DFT results

The reaction H2(g) + Cl* → H* + HCl(g) (exchange with a surface group; the two bonds swap partners) at a surface Si atom on Cl-terminated Si(001)-(2×1) (in-plane supercell area 2.36 nm²) was studied in ωB97M-V//r²SCAN+rVV10 with a CCSD(T) cluster correction (remark: not checked against measurements), where its activation barrier (from the adsorbed state) equals 2.16 eV, its transition-state energy (relative to the separated reactants) equals 2.12 eV and its reverse barrier (from the adsorbed products) equals 1.55 eV.

The reaction O-SiH2(NHtBu)* + H → O-SiH2* + tBuNH2 (ligand's removal by a hydrogen atom; following O-H* + SiH2(NHtBu)2 → O-SiH2(NHtBu)* + tBuNH2; the grafted Si is bonded to one O of the surface) on alpha-cristobalite SiO2 (101) surface, single silanol coverage 4.9 /nm² (in-plane supercell area 1.63 nm²) was studied in r²SCAN+rVV10 (remark: not checked against measurements; the saddle covers only part of the step), where its activation barrier (from the adsorbed state) equals 0.38 eV, its transition-state energy (relative to the separated reactants) equals 0.29 eV, its reverse barrier (from the adsorbed products) equals 0.08 eV and its overall barrier (largest rise from any state to a later one, desorption included) equals 0.61 eV.

The etch step (*N)2(*NH)SiF + PF5(g) → (*N)2SiF2···*NH(PF4) (PF5 adding across the Si-N back bond (to *NH)) on (0001)-oriented β-Si3N4 covered by NH2 and NH species at respective areal densities of 6.0 and 6.0 per nm² (A_cell = 1.50 nm²) was studied in rev-vdW-DF2//r²SCAN+rVV10 (remark: r2SCAN+rVV10 missed its lab check on barriers; a higher saddle may lie on the way; other bonds change too; the saddle covers only a later part of the step), where its activation barrier (from the adsorbed state) equals 4.07 eV, its transition-state energy (relative to the separated reactants) equals 3.67 eV and its overall barrier (largest rise from any state to a later one) equals 4.07 eV.